Task: estimate the LAK on r2SCAN geometries result for an H atom (neighbours Zn at 1.74 Å (which has 3 O), Zn at 1.76 Å (4 O); nearest O at 2.39 and 2.49 Å) with the most spin in its sphere at interstitial H (charge 0; as H on metal; nearest metals Zn at 1.7 Å, Zn at 1.8 Å, In at 3.0 Å, Zn at 3.1 Å and Ga at 3.5 Å) in reduced-density amorphous InGaZnO₄ (ρ = 5.24 g cm⁻³) (remark: a learned potential made the glass; the structure isn't a minimum in HSE06; this form is never the stable one in HSE06).
Answer: atomic s spin population ρs in the PAW sphere 0.187 electrons